Crystal  Space group  Case  Theory  Remark  Result
a-In-Zn-O (cation ratio In:Zn = 1:1)  -  O atom (bonded to 2 In and 2 Zn; 2.51 Å from the defect) at an O vacancy with one H 2.0 Å away (charge -1; as H on metal; the missing O was bonded to 1 In and 3 Zn; the metals nearest to the vacant site are In at 1.6 Å, Zn at 1.9 Å, Zn at 2.1 Å, Zn at 2.6 Å and Zn at 3.3 Å)  r²SCAN  not checked against measurements; a learned potential made the glass; it may ionize in a larger cell; metals trap two of the electrons, and in HSE06 such forms are almost never as stable as charge +1; without the cell's charged background, about 0.2 eV higher per unit of positive charge; with the core hole its sign may differ  initial-state O 1s binding-energy shift (relative to its element's mean in the defect-free film) 0.27 eV; initial-state O 1s binding-energy shift (relative to the same atom without the defect) -0.15 eV
hexagonal osmium  P6_3/mmc  freestanding (0001) thin film (t = 1.08 nm), 5 atomic layers thick, top surface covered by an ordered hydrogen overlayer at 7.7 atoms nm⁻²  RPBE on rescaled r2SCAN geometries  not checked against measurements  adsorption energy per H atom (against ½ H2, negative if bound, without zero-point energy) -0.36 eV
2H-phase MoSe2 (P63/mmc) with 2.08% Br-for-Se substitution (dopant concentration 6.7×10²⁰ cm⁻³)  -  layered bulk, neutral dopants in a periodic supercell, undoped r2SCAN+rVV10 lattice parameters, without SOC  r2SCAN on r2SCAN+rVV10 geometries  not checked against measurements  energy of the conduction valley at 0.25 of the way from K to H relative to the band edge (undoped host) 0.179 eV; change on doping in the energy of the conduction valley at 0.25 of the way from K to H relative to the band edge 0.069 eV; depth of the valence valley at K below the valence band edge (undoped host) 0.323 eV; change on doping in the depth of the valence valley at K below the valence band edge -0.008 eV
I adatom on Ir(111) precovered with 11.6 F atoms per nm²  -  1.03 nm² of surface per periodic cell  rev-vdW-DF2  -  shortest bond from adsorbate I to surface Ir 2.68 Å
a-In-Ga-O (cation ratio In:Ga = 3:1)  -  In atom (bonded to 5 O; 3.55 Å from the defect) at interstitial H (charge -1; as a hydroxyl; nearest metals In at 2.5 Å, In at 2.6 Å, In at 2.8 Å, In at 3.0 Å and In at 3.3 Å)  LAK on r2SCAN geometries  such values missed their lab check, which had only other elements; a learned potential made the glass; it may ionize in a larger cell; metals trap two of the electrons, and in HSE06 such forms are almost never as stable as charge +1  quadrupole coupling C_Q of ¹¹⁵In -251 MHz
Pt2Si  I4/mmm  free-standing 1.83 nm thick (112) film, 9 atomic layers, 300 K, current along [1-10]  PBEsol on rescaled r2SCAN geometries  not checked against measurements  ballistic conductance per width 8.32 G₀/nm; ballistic conductance per cross-sectional area 0.353 ×10¹⁵ S/m²; ratio to the bulk's ballistic conductance per area 0.652; ratio to the bulk's conductivity (at the same constant relaxation time) 0.395
4H-silicon carbide  P6_3mc  O–H defect pair (O_C–H_i), at the k site of the C sublattice, magnetization 1 μB (charge state 0) and 0 μB (charge state -1), metastable geometry in charge state 0  HSE  one vibration describes it poorly; such values missed their lab check  Huang Rhys factor (charge 0, from the geometry of charge -1) 35; effective phonon energy (charge 0, along the 0/-1 configuration coordinate) 40 meV; effective phonon energy (charge -1, along the 0/-1 configuration coordinate) 36 meV; emission width at 0 K (hole capture at charge -1) 0.48 eV
alpha-antimony tritelluride  -  K replacing Sb (K_Sb)  HSE  -  distance from the K atom to its nearest neighbour, Te (charge -2) 3.28 Å; displacement of the K atom from the lattice site (charge -2) 0.08 Å
trigonal Cu2Al3  P-3m1  freestanding NW (wire axis ∥ [2-1-10], D = 0.47 nm), 5-atom Al3Cu2 repeat unit, axial transport at 300 K  r²SCAN  not checked against measurements; magnetic here, unlike the bulk, perhaps spuriously; another spin state competes  ballistic conductance 2.69 G₀; ballistic conductance per cross-sectional area 1.18 ×10¹⁵ S/m²; ratio to the bulk's ballistic conductance per area 2.15; ratio to the bulk's conductivity (at the same constant relaxation time) 1.71; share of the ballistic conductance in the better-conducting spin channel 56 %
pair of neutral Tc and Re atoms in vacuum  -  lowest-energy state found, separate α and β spatial orbitals  scalar-relativistic MP2  less sure, as one determinant describes the pair poorly; unlike r2SCAN's  net number of unpaired spins (1.6 Å apart) 0.00
hydroxylated (101) face of α-cristobalite SiO2 with 4.9 OH nm⁻² present as single silanols  -  band of the Si-O stretch of OH bonded to Si (mixed with the motion of the slab's own bonds; one mode per cell) at the reacting site before the step O-HfBr3* + H2S → O-HfBr2(SH)* + HBr (earlier: HfBr4 binds at O-H and loses Br as HBr), cell covering 1.6 square nanometres  r2SCAN+rVV10  -  mean length of the stretching bonds 1.620 Å; Cartesian force constant between the bond's two atoms (along the bond) 27.6 eV/Å²; share of the named motion in the band 72 %
wurtzite aluminum nitride  -  N–N defect pair (N_i–N_i), C1-symmetric defect with net charge 0  HSE06 at r2SCAN's lattice  -  bond length N-N (the shortest at the defect) 1.238 Å
Si3H8 on Si-terminated C54 TiSi2(111) with 15.4 preadsorbed F atoms per nm²  -  1.36 nm² of surface per periodic cell  rev-vdW-DF2  the surface itself rearranges; the layer rearranges into a lower form than its reference; an adsorbed state may be short-lived; it may split as it lands; the layer has a lower arrangement that the search missed; may include a further rebuilding of the surface  net Bader charge on the adsorbate 0.04 e; work function change on adsorption 0.00 eV; highest harmonic wavenumber of the adsorbate 2169 cm-1
pristine (0001) facet of β-phase Si3N4  -  C atom (bonded to O and W, and to N of the surface; one of 3 alike) of intact adsorbed W(CO)6, surface concentration Γ = 0.67 nm⁻²  r2SCAN ΔSCF on r2SCAN+rVV10 geometries  its lab check passed, but had no case like this; the surface is metastable, as it has a lower form; less sure, as electrons probably drifted into a level that the hole pulls down  core-level C 1s binding energy (from the vacuum level of the adsorbate-free surface, calibrated to one measured line) 290.81 eV
interstitial N impurity in the subsurface of Rh(211) (stepped)  -  N coverage 5.6 atoms/nm² (4 per cell), most weakly bound atom at its most stable subsurface site within 2.15 Å of the surface, the rest staying adsorbed  BEEF-vdW on rescaled rev-vdW-DF2 geometries  the same calculation in rev-vdW-DF2 missed its lab check on pure metals; reference state: metastable, as a structure with two adatoms bonded lies lower  energy relative to N on the surface 0.62 eV
SH-treated Si dangling bond (N3 back-bonded) near the Si3N4/GaN interface on the polar faces  -  N-face (000-1) GaN/a-Si3N4 interface 2, 5.1 Å into the Si3N4  HSE  one site in one model; the defect moves or rebonds away from this site  net spin moment (charge state +1) 1 μB; largest Hirshfeld spin of one atom, on N (charge state +1) 0.66 μB
GaN(0001), with OH on three in four of the top Ga atoms and H2O on the rest  -  surface O atom (bonded to H, and to Si of the adsorbate; accepting 2 H bonds from O, donating an H bond to O; 1.4 Å above the adsorbate-free surface's top heavy atom) beside reacted SiMe3Cl (split into C3H10OSi (with OH from the slab, with no bond to the surface) and Cl (on Ga)), coverage 0.95 per nm²  r2SCAN ΔSCF on r2SCAN+rVV10 geometries  its lab check passed, but had no case like this; the slab has an unscreened polarization field; the surface is metastable, as it has a lower form; the slab's own field lowers the top's lines by roughly 0.2 eV against the substrate's; other products may be lower  core-level O 1s binding energy (from the vacuum level of the adsorbate-free surface, calibrated to one measured line) 536.58 eV
a Si dangling bond (backed by three O) near the interface of SiO2 on Si0.75Ge0.25(110) strained to Si  -  4.3 Å into the amorphous SiO2 from interface 2, total charge 0, reaction: Si-H + NH3 → Si-NH2 + H2  r²SCAN  one path at one site in one model; an end point may not be fully relaxed; may include a change elsewhere in the stack; the path dips below its end; not checked against measurements  energy of the final state relative to the neutral passivated site alone and NH3 in the gas -0.03 eV
CH3CH2CH2CH2(ads) → CH3CH2CH2CH(ads) + H(ads) on tetragonal MoSi2(110) (Mo/Si termination)  -  -  rev-vdW-DF2  not checked against measurements  reaction energy (each species adsorbed separately) -0.05 eV
a-Ga-Zn-O (cation ratio Ga:Zn = 1:1)  -  Ga atom (bonded to 4 O; 3.96 Å from the defect) at interstitial H (charge -1; as H on metal; nearest metals Zn at 1.6 Å, Zn at 2.2 Å, Zn at 2.4 Å, Zn at 2.8 Å and Ga at 2.8 Å)  HSE06 on r2SCAN geometries  such values missed their lab check; a learned potential made the glass; usually not the lowest form at this charge; includes a lasting rearrangement of the glass; the sign means little, as η is near 1  quadrupole coupling C_Q of ⁷¹Ga 20.3 MHz
oxygen-vacancy–hydrogen complex near the interface of an amorphous ZrO2 film on amorphous Al2O3  -  5.2 Å from interface 1 on the amorphous Al2O3 side  r²SCAN  one site in one model; a metastable level in HSE06; includes a wider rearrangement of the stack; its depth differs with its charge; the same calculation in HSE06 missed its lab check  transition level above valence band of amorphous ZrO2 (0/-1) 3.38 eV
amorphous In-Zn oxide (In:Zn = 2:1)  -  Zn atom (neighbours O at 1.92, 1.95, 1.97 and 2.13 Å; nearest metal Zn at 2.69 Å; 2.83 Å from the defect) at interstitial H (charge +1; as a hydroxyl; nearest metals In at 2.7 Å, In at 2.8 Å, Zn at 2.8 Å, In at 2.9 Å and In at 3.1 Å)  HSE06 on r2SCAN geometries  such values missed their lab check; a learned potential made the glass  quadrupole coupling C_Q of ⁶⁷Zn 35.3 MHz; field-gradient asymmetry η 0.51
gaseous SiMe2Br  -  name: bromodimethylsilicon  G0W0@ωB97X-D3(BJ)//ωB97X-D3(BJ)  not checked against measurements  binding energy of occupied level 1 (counted from the highest, with levels of like energy grouped) 8.1 eV; binding energy of occupied level 2 (counted from the highest, with levels of like energy grouped) 10.5 eV; binding energy of occupied level 3 (counted from the highest, with levels of like energy grouped) 10.8 eV; binding energy of occupied level 4 (counted from the highest, with levels of like energy grouped) 11.1 eV; binding energy of occupied level 5 (counted from the highest, with levels of like energy grouped) 11.9 eV; binding energy of occupied level 6 (counted from the highest, with levels of like energy grouped) 12.0 eV
amorphous In-Ga-Zn oxide (In:Ga:Zn = 3:1:1)  -  In atom (bonded to 5 O at 2.04 to 2.19 Å), defect-free, quenched sample 7  r2SCAN with semicore states  such values missed their lab check, which had only other elements; a learned potential made the glass  quadrupole coupling C_Q of ¹¹⁵In 335 MHz
orthorhombic hafnium dioxide  Pca2_1  polar orthorhombic, shortest axis b and longest a, tensile loading along [100] with the other five stress components relaxed  GGA-PBEsol  not checked against measurements; the functionals may not fail in the same way  engineering tensile strain at the peak stress 5.6 %
hydroxylated hexagonal La2O3(0001) surface at a coverage of 10.0 OH nm⁻²  -  F atom (in F5W; bonded to W, and to 2 La of the surface) of the adsorbed product of the step O-H* + WF6 → O-WF5* + HF, surface concentration Γ = 0.83 nm⁻²  r2SCAN ΔSCF on r2SCAN+rVV10 geometries  its lab check passed, but had no case like this; one of several forms of this termination; the surface is metastable, as it has a lower form; the product may have lower forms; a little less sure, as it converged slowly  core-level F 1s binding energy (from the vacuum level of the adsorbate-free surface, calibrated to one measured line) 687.96 eV
BBr2OH + H2O → BBr(OH)2 + HBr (gas-phase protonolysis)  -  -  PBE0-D3(BJ)//ωB97X-D3(BJ)  -  reaction enthalpy at 298 K -60.2 kJ/mol
an extra Rh atom in hydrogenated amorphous silicon carbonitride (SiCN:H) with 21% H  -  mean over cells' lowest sites  r2SCAN+rVV10 on r2SCAN geometries  not checked against measurements; the glass is a bond-switching model; the guest binds to a flaw of the glass in some cells  transition level above valence band (+3/+1) 0.10 eV; transition level above valence band (+1/-1) 0.91 eV
a-InGaZnO (In:Ga:Zn = 1:4:1)  -  O atom (bonded to 1 In, 1 Ga and 1 Zn; 2.98 Å from the defect) at interstitial H (charge -1; as H on metal; nearest metals Ga at 1.6 Å, Zn at 1.8 Å, Ga at 2.8 Å, Ga at 2.9 Å and In at 3.1 Å)  LAK on r2SCAN geometries  such values missed their lab check; a learned potential made the glass; usually not the lowest form at this charge; includes a lasting rearrangement of the glass  quadrupole coupling C_Q of ¹⁷O -4.54 MHz
silicon-I  -  O at a substitutional site (O_Si), total spin moment of 0 μB in the 0 charge state and 1 μB in the -1 charge state  HISS  it has rearranged away from the named sites  mass-weighted displacement ΔQ between the charge states (0/-1) 2.47 amu^½ Å; largest displacement of an atom between the charge states (0/-1) 0.22 Å
TiN  Fm-3m  ordered alloy with Cl on 1 of 8 N sites, neutral Ti8N7Cl cell of symmetry Fm-3m  r²SCAN  -  mean lattice constant a (of the host's cell) 4.342 Å
Co_1 on clean InAs(110)  -  -  r2SCAN+rVV10  -  distance to the nearest As atom (at the easiest hop's saddle) 2.41 Å; height above the clean surface's outermost atom (at the easiest hop's saddle) -0.48 Å; Bader charge (at the easiest hop's saddle) 0.27 e; magnitude of its Hirshfeld spin moment (at the easiest hop's saddle) 1.71 μB